Task: estimate the PET-OMat-S (machine-learned potential) result for BaCaMo2O8 (space group I-4).
Answer: elastic stiffness coefficient c44 20.60 GPa, max. Γ phonon freq. (computed cell) 821.1 cm-1, Voigt-Reuss-Hill Poisson ratio ν_VRH 0.332, longitudinal wave velocity of the polycrystalline aggregate 4.547 km/s, v_t (polycrystal) 2.282 km/s and Debye temperature Θ_D from the average sound velocity 305.9 K

Q: What does HSE06@PBE give for MgCdSe2 (space group Pmn21)?
A: The computed lowest direct bandgap is 2.305 eV.

Task: estimate the HSE06@PBE result for chalcopyrite ZnSnP2 (1 1 0) (space group I-42d) (thickness t = 4.0 Å).
Answer: computed bandgap 1.84 eV
As measured, bulk ZnSnP2 (I-42d) has a band gap of 1.45 eV (298 K).

Q: What does PBEsol give for a V_O^{0} center in NbO (space group Pm-3m) (O-rich environment, 24 atoms per supercell)?
A: The defect formation enthalpy ΔH_f is 6.12 eV.